Simulation summary

Compound	Symmetry	Theory	Result
SnP₂S₆	R3, No. 146	HSE06+D3	calculated min. direct gap 2.44 eV; volumetric mass density 3.20 g/cc; ΔE vs. competing phases -45 meV per atom
MgAl2O4 spinel	Fd-3m	HSE06	calculated min. direct gap 7.19 eV